DFT results

HSE06 predicts that GaAlTe2Se in Cc has an E_f of -0.6 eV per atom.
r2SCAN0 predicts that PbSnSSe in Cm has a computed direct band gap of 2.220 eV.
PBEsol gives ScRhCoCd in Imm2, No. 44 a computed E_gap of 0.0 eV.
HSE06 predicts that ScTiN in P-6m2, No. 187 (remark: without LO-TO splitting) has a highest Γ-point phonon frequency of 636 cm-1.
r2SCAN predicts that CoAl5 in Pmmm, No. 47 (remark: without LO-TO splitting) has a highest Γ-point phonon frequency of 431 cm-1.
PBEsol gives TaTiNb4Si4 in P4/m (+1% biaxial strain in the (001) plane) (remark: without LO-TO splitting) a highest Γ-point phonon frequency of 469 cm-1.
rMS-RPBEl predicts that W3Ru in Pm-3n has an E_f of 0.1 eV per atom.
OFR2 predicts that AgSn3 in R-3m, No. 166 has a V/N of 25 Å³ per atom.
rev-vdW-DF2 predicts that LaPtGe2Sn in I4mm, No. 107 (remark: without LO-TO splitting) has a highest Γ-point phonon frequency of 218 cm-1.
PBEsol predicts that CrPd2Zn in Fmmm, No. 69 has a computed E_gap of 0.0 eV.
PET-OMAD-S (machine-learned potential) predicts that Pb3ZnSTe2Se in Pm, No. 6 has a V/N of 30 Å³ per atom.
WC gives RuPtAl2 in P4/mmm a N(E) within ~0.2 eV of EF of 0.180 states/eV per atom and a mean Fermi speed of 7.197 10⁵ m/s.